The band of the rock of BH2 bonded to two Ge (one mode per cell) at the reacting site after the step BH3(g) + H* → BH2* + H2(g) (at a surface Ge atom next to Ge) on H/Si(001)-(2×1) (2.4 nm² cell) was studied in DFT-PBEsol (remark: the product may have lower forms), where its harmonic normal-mode frequency equals 564 cm⁻¹.